## MgAu3Cu in C2/c, No. 15, Sn_Mg defect, 1 in 6
DFT-PBEsol results
substitution energy: 1.12 eV

## Na2RuF6 in P-31m, Mg substituting for Na, 1 in 6
BEEF-vdW results
remark: doubtful: it includes the strain energy of another functional's geometry
substitution energy: -1.87 eV

## ScHfPd4Si2 in Amm2, No. 38, In_Si defect (next to 6 Pd and 3 Sc), 1 in 8
DFT (LDA) results
remark: doubtful: it includes the strain energy of another functional's geometry
substitution energy: 1.35 eV

## Nb3Al2C in P4132, No. 213, Ni_Al defect, 1 in 8
SCAN results
remark: doubtful: it includes the strain energy of another functional's geometry
substitution energy: -0.08 eV